Computed values

alpha-Al2O3 (R-3c), complex formed by a Mg-for-Al substitution and a C-for-O substitution, charge -1, spin 1, about C1 symmetry, nucleus: Al with 5 O at 1.85 to 1.99 Å and 1 C at 2.07 Å, 2.07 Å from the atom with the most spin
functional: DD-PBE0 on HSE06 geometries
remark: the isotropic part lacks core polarization
²⁷Al isotropic hyperfine coupling constant: 38.8 MHz
²⁷Al anisotropic hyperfine constant b (A∥ = a + 2b): 6.35 MHz

gallium dangling bond bonded to three N with Si substituted for the gallium atom, near the interface of SiO2 on the polar faces of Al0.25Ga0.75N, 0.6 Å into the Al0.25Ga0.75N from interface 1, the metal face, (0001), of Al0.25Ga0.75N against SiO2
functional: r2SCAN
remark: one site in one model; one charge is only metastable; the defect moves or rebonds away from this site; the carrier is trapped on other atoms nearby; the same calculation in HSE06 missed its lab check
Et − Ev (0/-2), Al0.25Ga0.75N: 3.44 eV
Et − Ev (-1/-2), Al0.25Ga0.75N: 3.49 eV

Ge-I, substitutional Tc dopant, net spin 1 μB at charge 0 and 0 μB at charge -1
functional: DD-r2SCAN + one-dimensional multiphonon theory with HSE06 coupling
remark: other routes probably dominate; such values missed their lab check badly, and real capture can be far faster
σp (direct multiphonon, 300 K, q = -1): 3.7e-20 cm²

F-covered monoclinic ZrO2(-111), 18.0 F atoms/nm², reaction ZrCl3* + F* + HCl(g) → ZrCl4* + HF(g) at a top Zr atom (originally bonded to 6 F; already out on the surface, 6.4 Å from its lattice site), in a rebuilt form of the surface, 1.33 nm² cell
functional: RPBE//r2SCAN+rVV10
remark: not checked against measurements; a state may be metastable; the surface has many rebuilt forms, and lower ones may exist; the surface is metastable, as it has a lower form
ΔE of ligand uptake: 0.83 eV

β-Si3N4(0001) surface with NH2 and NH densities of 6.0 and 6.0 per nm², after 1.3 HF per nm² were adsorbed, 1.50 nm² cell
functional: RPBE//r2SCAN+rVV10
change in vacuum level on surface modification, aligned to the potential in the slab interior: 0.08 eV

amorphous phase of In-Ga-Zn-O with 1:4:1 cation stoichiometry, Ga atom (bonded to 4 O; 3.88 Å from the defect) at interstitial H (charge -1; as H on metal; nearest metals In at 1.9 Å, In at 2.1 Å, Ga at 2.8 Å, In at 3.0 Å and Ga at 3.0 Å)
functional: HSE06 on r2SCAN geometries
remark: such values missed their lab check; a learned potential made the glass; usually not the lowest form at this charge
⁷¹Ga quadrupolar coupling constant C_Q: 25.3 MHz

SnF4(001) surface, reaction SnH2* + F* + SiH4(g) → SnH3* + SiH3F(g) at a top Sn atom (originally bonded to 6 F), 1.65 nm² cell
functional: rev-vdW-DF2//r2SCAN+rVV10
remark: not checked against measurements; a state may be metastable
ΔE of ligand uptake: -0.15 eV

indium gallium oxide (amorphous, 1 In per 2 Ga), Ga atom (bonded to 4 O; 3.32 Å from the defect) at interstitial H (charge -1; as H on metal; nearest metals Ga at 1.5 Å, Ga at 2.5 Å, Ga at 3.0 Å, Ga at 3.1 Å and Ga at 3.3 Å)
functional: LAK on r2SCAN geometries
remark: such values missed their lab check; a learned potential made the glass; usually not the lowest form at this charge
⁷¹Ga quadrupolar coupling constant C_Q: 20.8 MHz

perovskite SrZrO3 with 1 La for Sr and 1 K for Sr in 8 formula units, lowest arrangement found, stress-free, space group Pm, pseudocubic axes a ≤ b ≤ c
functional: LDA
remark: the same calculation in PBEsol on the r2SCAN+rVV10 structure missed its lab check
ε∞,aa: 4.68
bb component of the electronic dielectric tensor: 4.70
optical permittivity ε∞ along c: 4.72

HfO2 in the orthorhombic Pbcn structure with 6.25% Gd on the cation sublattice and 1.56% charge-compensating vacancies on the O sublattice, clamped to the polar phase's (111) plane at +3% biaxial strain, in its own lowest orientation, one quasi-random Hf30Gd2O63 cell
functional: r2SCAN+rVV10
crystal volume per cation-sublattice site: 36.40 Å³
half the trace of the in-plane stress tensor (tensile positive): 4.9 GPa

amorphous InGaZnO4 with 6.9 OH/nm², band of the O-H stretch of hydrogen-bonded OH bonded to two Zn (one mode per cell) at the reacting site after the step O-H* + O-WF5* → (O)2WF4* + HF (earlier: WF6 binds at O-H and loses F as HF), 1.2 nm² cell
functional: rev-vdW-DF2
remark: not checked against measurements; one small patch, and a learned potential made the glass; the product may have lower forms
IR band intensity per simulation cell (electric field along the surface normal): 140 km/mol

Mg- and W-codoped o-Hf0.5Zr0.5O2 (Pca2₁), Mg at 3.12% and W at 3.12% of the cation sublattice, stress-free, one quasi-random Hf15Zr15MgWO64 cell, uniform polarization reversal through the tetragonal structure
functional: r2SCAN
remark: the same calculation in r2SCAN+rVV10 missed its lab check; the tetragonal structure is no minimum here, so the path may pass by others; real films switch at far lower fields
homogeneous-switching coercive field from the path's steepest slope, forward: 11.4 MV/cm
homogeneous-switching coercive field from the path's steepest slope, backward: 11.1 MV/cm

indium gallium oxide (amorphous, 2 In per 1 Ga), O atom (bonded to 2 In and 1 Ga; 2.45 Å from the defect) (the higher in shift of 2 such) at interstitial H (charge -1; as H on metal; nearest metals Ga at 1.6 Å, In at 2.1 Å, Ga at 3.0 Å, Ga at 3.1 Å and Ga at 3.4 Å)
functional: r2SCAN
remark: not checked against measurements; a learned potential made the glass; usually not the lowest form at this charge; without the cell's charged background, about 0.2 eV higher per unit of positive charge; with the core hole its sign may differ
initial-state contribution to the O 1s binding energy shift from the average over O atoms in the defect-free film: -0.38 eV
O 1s binding energy shift without final-state effects, relative to the same atom in the absence of the defect: -0.13 eV

the reaction Ni(CH2CHCH2)2* → Ni(CH2CHCH2)* + CH2CHCH2* on Al/Ni-terminated NiAl(110) precovered with 22.4 Ni per nm², 0.94 nm² cell
functional: optB88-vdW//rev-vdW-DF2
remark: the same calculation in rev-vdW-DF2 missed its lab check on clean surfaces' barriers; the barrier may be too high, as the path starts above the reactants' lowest state; the saddle has no imaginary mode on a rigid slab; the surface itself rearranges; the layer rearranges into a higher form than its reference, and a lower one may exist; the saddle is mainly another motion than the bond's breaking
transition-state level on the energy profile, with the gas-phase reactant as zero: -3.08 eV

otherwise H-covered Si(110), band of the umbrella of GeH3 bonded to Ge (one mode per cell) at the reacting site after the step Ge2H6(g) → Ge2H5* + H* (at two bonded surface atoms (bare Si and bare Si)), 1.3 nm² cell
functional: rev-vdW-DF2
remark: the product may have lower forms
ν̃_harm: 758 cm-1

hydroxylated rutile SnO2(110), with 4.7 terminal OH and 4.7 bridging OH per nm², reaction O-H* + O-SnCl3* → (O)2SnCl2* + HCl (later ligand exchange; following O-H* + SnCl4 → O-SnCl3* + HCl; the grafted Sn is bonded to one O and one OH of the surface), 1.29 nm² cell
functional: r2SCAN+rVV10
remark: this method missed its lab check on barriers; sensitive to the slab's thickness
forward reaction barrier, Ea,fwd: 1.01 eV
activation energy of the reverse reaction starting from the adsorbed products: 0.20 eV
overall energy barrier including desorption (largest rise from any state to a later one): 1.31 eV